## W (110), bare, reaction MoCl5 → MoCl4* + Cl* at a full inhibitor layer of C6H6 (bound by C6H6 → C6H5* + ½ H2; 2.7 per nm²), slab cell with a surface area of 1.48 nm²
r2SCAN+rVV10 results
remark: not checked against measurements; the inhibitors move aside, over an unknown barrier; the top may be a constrained point on the way into the layer
transition-state energy (relative to the separated reactants): -0.87 eV
shift of the transition-state energy by the inhibitor (inhibited less uninhibited surface, each at its best site): 5.89 eV

## a-Al2O3 with a surface OH coverage of 7.2 per nm², reaction [C2F3O2]* + Mo(CO)6 → [C2F3O2]Mo(CO)5* + CO at a full inhibitor layer of CF3COOH (bound by CF3COOH + OH* → C2O2F3* + H2O; 3.6 per nm²), less one molecule per cell,, slab cell with a surface area of 1.11 nm²
rev-vdW-DF2//r2SCAN+rVV10 results
remark: not checked against measurements; one patch of a glass that a learned potential made; the slab has a lower form
transition-state energy (relative to the separated reactants): 0.75 eV
activation barrier (from the adsorbed state): 1.53 eV
reaction energy (from the separated reactants to the adsorbed products): 0.54 eV
reaction energy (from the separated reactants to the separated products): 0.76 eV

## methylated amorphous SiO2 (a model of SiOCH), with 2.8 Si-CH3 and 1.4 OH per nm², reaction O-H* + Ru(EtCp)(dmpd) → O-Ru(EtCp)* + Hdmpd (Ru(EtCp)(dmpd) = (2,4-dimethylpentadienyl)(ethylcyclopentadienyl)ruthenium) at a full inhibitor layer of acetic acid (bound by AcOH + OH* → C2H3O2* + H2O; 0.7 per nm²), 1.45 nm² cell
rev-vdW-DF2//r2SCAN+rVV10 results
remark: not checked against measurements; one patch of a glass that a learned potential made; the slab may have a lower form; the top may be a constrained point on the way into the layer
transition-state energy (relative to the separated reactants): 1.01 eV
activation barrier (from the adsorbed state): 1.63 eV
shift of the transition-state energy by the inhibitor (inhibited less uninhibited surface, each at its best site): 0.52 eV

## Ru (0001), bare, reaction Ru(chd)(CO)3 → Ru(chd)(CO)2* + CO* (Ru(chd)(CO)3 = tricarbonyl(1,3-cyclohexadiene)ruthenium) at a full inhibitor layer of ethanol (bound by EtOH → C2H5O* + ½ H2; 5.7 per nm²), less one molecule per cell,, slab cell with a surface area of 1.57 nm²
r2SCAN+rVV10 results
remark: not checked against measurements; the inhibitors move aside, over an unknown barrier; the top may be a constrained point on the way into the layer
transition-state energy (relative to the separated reactants): 0.18 eV
shift of the transition-state energy by the inhibitor (inhibited less uninhibited surface, each at its best site): 4.25 eV

## a-Si3N4 with 4.3 NH2/nm² and 4.3 NH/nm², reaction [CHO2]* + MoCl5 → Cl* + [CHO2]MoCl4 at a full inhibitor layer of HCOOH (bound by HCOOH + NH2* → CHO2* + NH3; 4.3 per nm²), less one molecule per cell,, slab cell with a surface area of 1.16 nm²
rev-vdW-DF2//r2SCAN+rVV10 results
remark: not checked against measurements; an unconfirmed saddle; its edge-sharing tetrahedra may be unusually reactive; one patch of a glass that a learned potential made; the slab has a lower form
transition-state energy (relative to the separated reactants): 0.51 eV
activation barrier (from the adsorbed state): 1.64 eV